Calculated properties

When the reaction SiH3CH3(g) → SiH3* + CH3* (dissociative adsorption; the two halves go to the two atoms of one dimer) at whichever two nearby dimer atoms give the lowest path (bare Si and bare Si) on bare silicon (001) wafer surface, 2×1 reconstructed (slab model with a 2.36 nm² lateral cell) is calculated with r2SCAN+rVV10 (remark: not checked against measurements), the adsorption energy before reaction (negative if bound) is -0.61 eV and the reaction energy (from the separated reactants to the product) is -2.34 eV.